Li2SiSeO6 [R3] was studied in PBE0+SOC, where its computed Eg^dir equals 6.626 eV, its GH equals 56.42 GPa, its polycrystalline Young's modulus (Hill) equals 143.8 GPa, its c11 equals 371.8 GPa, its c12 equals 119.7 GPa and its c13 equals 9.64 GPa.
ScNb3C2P2 [P3m1] was studied in HSE06, where its cell volume per atom equals 13.7 Å^3/atom.
Within HISS, IrMn [P4/mmm] is found to have a N(E) within ~0.4 eV of EF of 0.684 states/eV per atom and a maximum local spin moment of 4.054 μB.
Within HSE06, WAl5 [R32] (+2% biaxial strain in the (10-10) plane) is found to have a N(E) within ~0.2 eV of EF of 0.260 states/eV per atom, an energy difference ΔE with respect to the unstrained lattice of 11.11 meV per atom and an avg. in-plane stress (+ = tension) of 5.795 GPa.
TaSn3Te8 [P-3m1] was studied in OFR2, where its N(E) within ~0.4 eV of EF equals 0.508 states/eV per atom.
Cd5Sn3 [P4/mmm] was studied in optB88-vdW, where its computed energy gap equals 0.00 eV.
Ga2Al5Sb7 [R3m] was studied in SevenNet-l3i5 (machine-learned potential), where its GH equals 16.56 GPa, its polycrystalline Young's modulus (Hill) equals 43.53 GPa, its c11 equals 63.34 GPa, its c12 equals 28.05 GPa, its c13 equals 25.48 GPa and its c33 equals 66.80 GPa.
SrCuCl4 [I4/mcm] was studied in r2SCAN, where its ρ_calc equals 3.246 g/cm³, its mean NN distance equals 2.404 Å, its unit-cell parameter a equals 6.887 Å, its c lattice constant equals 12.64 Å and its first-shell ⟨d⟩ at the Cl site equals 2.284 Å.
Cs2NiF5 [P4/mmm] was studied in HSE06, where its Debye temperature from elastic constants equals 214.2 K.
Within r2SCAN+D3(BJ), C4N5Te3 [P-1] is found to have a ρ_calc of 4.227 g/cm³, a mean NN distance of 1.536 Å, a unit-cell parameter a of 4.396 Å, a cell length b of 9.085 Å, a c lattice constant of 10.21 Å and a mean distance d_avg of the 2 nearest atoms from the Te site of 2.025 Å.
Sc6RuTe2 [P-62m] was studied in PBEsol, where its cell volume per atom equals 21.3 Å^3/atom.
Within r2SCAN, Sc3Au2Al2Zn2 [Cm] is found to have a unit-cell parameter a of 9.905 Å, a cell length b of 4.412 Å, a c lattice constant of 8.352 Å, a ρ_calc of 7.331 g/cm³, a mean NN distance of 2.672 Å and a conventional unit-cell parameter β of 117.7 degrees.
Within PBEsol, Sc3Pd [Cmcm] is found to have a cell volume per atom of 20.9 Å^3/atom.
Within HSE06, CsICl6 [R-3] is found to have a lowest photon energy hν with α ≥ 10 μm⁻¹ of 3.329 eV, a reflectivity R(λ = 589 nm) of 13.35 %, a RI at 589 nm of 2.151, an absorption index k at 589 nm of 0.000, a RI at 193 nm of 0.295 and an absorption index k at 193 nm of 1.717.
MgTaPd6 [P4/mmm] was studied in PBEsol, where its cell volume per atom equals 14.9 Å^3/atom.
Within HSE06+D3, C7H9NO2Se [P1] (-1.2% uniaxial strain along [001]) is found to have a computed Eg^dir of 5.221 eV, an energy difference ΔE with respect to the unstrained lattice of 0.214 meV per atom and a uniaxial stress (tension positive) of -0.627 GPa.